The reaction GaCH3(g) + H* → GaH(CH3)* (insertion in a surface bond) at a surface Si atom on (110)-oriented Si surface capped with H atoms (1.25 nm² supercell) was studied in r²SCAN+rVV10, where its length of the new gallium–silicon bond in the reaction product equals 2.43 Å and its length of the new gallium–hydrogen bond in the reaction product equals 1.56 Å.